Computed values

RPBE//rev-vdW-DF2 run on the reaction Ru(C2H5)Cp(CO)2* → Ru(CH3CH)Cp(CO)2* + H* on Ru(10-15) precovered with 8.9 NH per nm², 1.69 nm² cell (remark: it binds differently on the clean surface) finished: ΔEa,app (covered − clean), with gas-phase reference states = 2.17 eV
r2SCAN+rVV10//rev-vdW-DF2 run on the reaction Rh(C2H4)2(acac)* → Rh(C2H4)2* + acac* on Rh(111) precovered with 15.9 Zn per nm², 1.57 nm² cell, acac: acetylacetonate (remark: the same calculation in rev-vdW-DF2 missed its lab check on clean surfaces' barriers; DFT didn't follow the whole path; the slab's lower magnetic state isn't used; it binds differently on the clean surface) finished: ΔEa,app (covered − clean), with gas-phase reference states = 1.98 eV
optB88-vdW//rev-vdW-DF2 run on reaction MoCp(CO)2(NO)* + O* → Mo(CO)2(NO)* + cyclo[CH(O)CHCHCHCH]* on Mo(321) precovered with 10.8 O per nm², 1.67 nm² cell (remark: the same calculation in rev-vdW-DF2 missed its lab check on clean surfaces' barriers; the surface itself rearranges; the layer rearranges into a higher form than its reference, and a lower one may exist; only an estimate, as no saddle converged; the clean surface's cell may differ in width; the clean surface's value is doubtful) finished: ΔEa,app (covered − clean), with gas-phase reference states = 2.98 eV
rev-vdW-DF2 run on the reaction CH3CH(CH3)OH* → CH3CH(CH3)O* + H* on Ir(111) precovered with 3.1 acac per nm², 1.61 nm² cell, acac: acetylacetonate (remark: this method missed its lab check on clean surfaces' barriers; the layer has a lower arrangement that the search missed; the search may have missed a lower arrangement of the layer; it binds differently on the clean surface; the clean surface's cell may differ in width) finished: ΔEa,app (covered − clean), with gas-phase reference states = 0.57 eV
r2SCAN+rVV10//rev-vdW-DF2 run on H loss from adsorbed SiH4 to give SiH3* and H* on the Co/Si termination of CoSi(100) after preadsorption of 3.4 CO/nm², 1.17 nm² cell (remark: the same calculation in rev-vdW-DF2 missed its lab check on clean surfaces' barriers; the slab's lower magnetic state isn't used; the clean surface's value is doubtful) finished: ΔEa,app (covered − clean), with gas-phase reference states = -0.09 eV
optB88-vdW//rev-vdW-DF2 run on SiH3CH3* dissociation to SiH2CH3* + H* on the (112) face of Si-terminated tetragonal MoSi2 carrying 1.8 C6H6 per nm², 1.65 nm² cell (remark: the same calculation in rev-vdW-DF2 missed its lab check on clean surfaces' barriers; the clean surface's cell may differ in width) finished: ΔEa,app (covered − clean), with gas-phase reference states = 0.04 eV